Simulation summary

compound  symmetry  functional  formation energy [eV atom⁻¹]
RhAsS  #31  GGA-PBEsol  -0.68